r2SCAN, from the Fermi surface predicts that NaBa₂SrTi₂Ta₂O₁₂ (P-4m2, no. 115) has a mean plasma frequency of 2.54 eV.
a fit to the RPA's screening (on r2SCAN's bands) predicts that WSi₂N₄ (P-6m2, no. 187) has an inverse range of the screening of 1.40 Å⁻¹.